First-principles data

formula  symmetry  case  method  remark  result
GeTiCSn  R3m  -  rev-vdW-DF2  -  cell volume per atom 19.2 Å3/atom
ordered Sc0.5Ga0.5N  P3m1  -  hybrid DFT (HSE06)  -  theoretical E_g 3.29 eV
TiSn2SSe5  P3m1  -1.5% uniaxial strain along [11-20]  PBE+D3(BJ)  -  total energy per atom referenced to zero strain 1.851 meV per atom; longitudinal stress in uniaxial tension (+) or compression (−) -1.605 GPa
In2AlP2As  Cm  +2% uniaxial strain along [010]  DFT (PBEsol)  doubtful  direction-averaged optical dielectric constant 11.20; direction-averaged n(0) 3.347
AlBSb2  Pmma  -  DFT (LDA)  doubtful: it relaxed to a cell whose proportions differ from the given one's by over 8%  formation energy per atom 0.72 eV per atom
SnGePb4  P3m1  at 0.5 GPa  DFT (r2SCAN)  -  N(E) within ~0.2 eV of E_F 0.194 states/eV per atom
CdZrO3  R3c  -  DFT (PBEsol)  -  wavenumber of the lowest-lying optical phonon at the Brillouin zone centre (negative if imaginary) 86.19 cm⁻¹
Al2InGaO6  P-6m2  -  HSE06@PBE  -  theoretical E_g 3.35 eV